Compound	Space group	Case	Theory	Remark	Result
beta-Si3N4	-	substitutional bismuth on the silicon site, charge -2, spin 1/2, about Cs symmetry, nucleus: Bi with 4 N at 2.17 to 2.55 Å, part of the defect and with the most spin	DD-PBE0 on HSE06 geometries	-	atomic spin population (Voronoi partitioning) 0.492 electrons
4H-SiC	P63mc	Be on C's site, 4H polytype, charge +3, spin 1/2, on the quasi-cubic site of C, about C1 symmetry, nucleus: C with 4 Si at 1.85 to 1.89 Å, 1.85 Å from the atom with the most spin	r2SCAN on HSE06 geometries	-	atomic spin population (Voronoi partitioning) 0.041 electrons
beta-Ga2O3	C2/m	Be on Ga's site next to Hf on Ga's site, charge +1, spin 1/2, on the Ga site with 4 O at a mean 1.84 Å and the Ga site with 6 O at a mean 2.00 Å, about C1 symmetry, nucleus: Hf with 6 O at 2.02 to 2.13 Å, part of the defect, 4.68 Å from the atom with the most spin	PBEsol on HSE06 geometries	-	atomic spin population (Voronoi partitioning) 0.000 electrons
hafnon (HfSiO4)	-	fluorine–yttrium defect pair (F_O–Y_Hf), charge +1, spin 1/2, about Cs symmetry, nucleus: Hf with 8 O at 2.04 to 2.27 Å, 2.27 Å from the atom with the most spin	r2SCAN on HSE06 geometries	-	atomic spin population (Voronoi partitioning) -0.007 electrons
alpha-quartz SiO2	P3221	B on Si's site next to Hf on Si's site, charge 0, spin 1/2, about C1 symmetry, nucleus: Si with 4 O at 1.60 to 1.61 Å, 4.26 Å from the atom with the most spin	PBEsol on HSE06 geometries	-	atomic spin population (Voronoi partitioning) 0.001 electrons
diamond cubic Si	Fd-3m	Pt on Si's site next to Zn on Si's site, charge -1, spin 1/2, about Cs symmetry, nucleus: Si with 4 Si at 2.35 to 2.36 Å, 3.92 Å from the atom with the most spin, mean of 2 alike	r2SCAN on HSE06 geometries	sensitive to the k-mesh	atomic spin population (Voronoi partitioning) 0.033 electrons
monoclinic HfO2	P21/c	Ta on Hf's site next to Zr on Hf's site, charge -1, spin 1, about C1 symmetry, nucleus: Hf with 7 O at 2.06 to 2.24 Å, 4.04 Å from the atom with the most spin	DFT-HSE06	-	atomic spin population (Voronoi partitioning) 0.009 electrons; d contribution to the site's PAW-sphere spin magnetisation 0.009 electrons
hafnium zirconium oxide (HfZrO4)	No. 7	titanium–yttrium defect pair (Ti_Hf–Y_Zr), polar orthorhombic phase, Hf and Zr in alternate (001) planes, charge 0, spin 1/2, about C1 symmetry, nucleus: Ti with 7 O at 1.93 to 2.29 Å, part of the defect, 2.03 Å from the atom with the most spin	PBEsol on HSE06 geometries	a lower, rearranged state exists	atomic spin population (Voronoi partitioning) -0.030 electrons
monoclinic ZrO2	P21/c	Ga on Zr's site next to Hf on Zr's site, charge 0, spin 1/2, about C1 symmetry, nucleus: Zr with 7 O at 2.03 to 2.28 Å, 2.28 Å from the atom with the most spin	PBEsol on HSE06 geometries	a lower, rearranged state exists	atomic spin population (Voronoi partitioning) -0.011 electrons
cubic diamond (C)	-	magnesium–nitrogen defect pair (Mg_C–N_C), charge +1, spin 1, about C3v symmetry, nucleus: C with 4 C at 1.48 to 1.55 Å, 1.48 Å from the atom with the most spin, mean of 3 alike	r2SCAN on HSE06 geometries	-	atomic spin population (Voronoi partitioning) 0.002 electrons
indium phosphide (InP)	-	phosphorus-on-indium antisite defect, charge +1, spin 1/2, about C3v symmetry, nucleus: In with 4 P at 2.56 Å, 6.46 Å from the atom with the most spin, mean of 3 alike	DD-PBE0 on HSE06 geometries	its structure isn't quite that of the measured centre	atomic spin population (Voronoi partitioning) 0.006 electrons
hexagonal La2O3	No. 164	substitutional carbon on the oxygen site, charge 0, spin 1, on the O site with 6 La at a mean 2.73 Å, about C2h symmetry, nucleus: La with 7 O at 2.36 to 2.74 Å, 5.14 Å from the atom with the most spin, mean of 4 alike	DD-PBE0 on HSE06 geometries	-	atomic spin population (Voronoi partitioning) 0.001 electrons
cubic Y2O3	No. 206	calcium–nitrogen defect pair (Ca_Y–N_O), charge +2, spin 1, on the Y site with 6 O at a mean 2.28 Å, about C1 symmetry, nucleus: Y with 5 O at 2.16 to 2.31 Å and 1 N at 2.70 Å, 2.7 Å from the atom with the most spin	PBEsol on HSE06 geometries	-	atomic spin population (Voronoi partitioning) 0.016 electrons
sinoite (Si2N2O)	-	boron–phosphorus defect pair (B_Si–P_Si), charge +1, spin 1/2, about C1 symmetry, nucleus: Si with 1 O at 1.60 Å and 3 N at 1.70 to 1.81 Å, 1.81 Å from the atom with the most spin	PBEsol on HSE06 geometries	not fully relaxed	atomic spin population (Voronoi partitioning) -0.001 electrons
alpha-Al2O3	R-3c	interstitial Co, charge 0, spin 1/2, about C1 symmetry, nucleus: Co with 4 O at 1.91 to 2.24 Å and 1 Al at 2.07 Å, part of the defect and with the most spin	DFT-HSE06	this charge is never the stable one	atomic spin population (Voronoi partitioning) 1.116 electrons; atomic s spin population ρ_s (PAW sphere) -0.018 electrons; integrated p spin density inside the atomic PAW sphere -0.009 electrons; d contribution to the site's PAW-sphere spin magnetisation 1.129 electrons
aluminum nitride (AlN)	-	substitutional iridium on the aluminum site, charge 0, spin 1, about C3v symmetry, nucleus: Ir with 4 N at 2.06 to 2.07 Å, part of the defect and with the most spin	DFT-HSE06	-	atomic spin population (Voronoi partitioning) 1.229 electrons; atomic s spin population ρ_s (PAW sphere) 0.057 electrons; integrated p spin density inside the atomic PAW sphere 0.033 electrons; d contribution to the site's PAW-sphere spin magnetisation 1.038 electrons
zircon (ZrSiO4)	-	fluorine–hydrogen defect pair (F_O–H_i), charge +1, spin 1/2, about C1 symmetry, nucleus: Zr with 7 O at 2.12 to 2.49 Å and 1 F at 2.35 Å, with the most spin	r2SCAN on HSE06 geometries	this charge is never the stable one	atomic spin population (Voronoi partitioning) 0.660 electrons
gallium arsenide (GaAs)	-	gallium–gallium defect pair (Ga_As–Ga_As), charge -1, spin 1/2, about C1 symmetry, nucleus: Ga with 4 As at 2.44 to 2.46 Å, 6.13 Å from the atom with the most spin	DD-PBE0 on HSE06 geometries	sensitive to the k-mesh	atomic spin population (Voronoi partitioning) 0.029 electrons
gallium phosphide (GaP)	-	substitutional silicon on the phosphorus site, charge 0, spin 1/2, about Cs symmetry, nucleus: P with 4 Ga at 2.36 to 2.37 Å, 3.88 Å from the atom with the most spin, mean of 2 alike	DFT-HSE06	probably depends on the cell's size; sensitive to the k-mesh	atomic spin population (Voronoi partitioning) 0.050 electrons; atomic s spin population ρ_s (PAW sphere) 0.001 electrons; integrated p spin density inside the atomic PAW sphere 0.032 electrons; d contribution to the site's PAW-sphere spin magnetisation 0.001 electrons
rutile SnO2	-	substitutional cadmium on the tin site, charge 0, spin 1, about D2h symmetry, nucleus: Cd with 6 O at 2.12 to 2.15 Å, part of the defect, 2.15 Å from the atom with the most spin	r2SCAN on HSE06 geometries	-	atomic spin population (Voronoi partitioning) 0.246 electrons
gallium nitride (GaN)	-	calcium–phosphorus defect pair (Ca_Ga–P_N), charge 0, spin 1/2, about C3v symmetry, nucleus: P with 3 Ga at 2.23 Å and 1 Ca at 2.61 Å, part of the defect and with the most spin	r2SCAN on HSE06 geometries	-	atomic spin population (Voronoi partitioning) 0.590 electrons
Ge	-	magnesium on a lattice site, at the measured lattice, charge -1, spin 1/2, about Cs symmetry, nucleus: Ge with 4 Ge at 2.45 Å, 3.88 Å from the atom with the most spin, mean of 2 alike	r2SCAN on HSE06 geometries	not fully relaxed; probably depends on the cell's size; sensitive to the k-mesh	atomic spin population (Voronoi partitioning) 0.029 electrons